Computed values

* AgAuCl4 (C2/c), Pr on Ag's site, in equilibrium with the phases into which the crystal would decompose: r2SCAN+rVV10 with HSE06 band edges E_f(q = +2, EF = E_VBM) 0.17 eV, E_f(q = +1, EF = E_VBM) 1.00 eV, E_f(q = 0, EF = E_VBM) 2.53 eV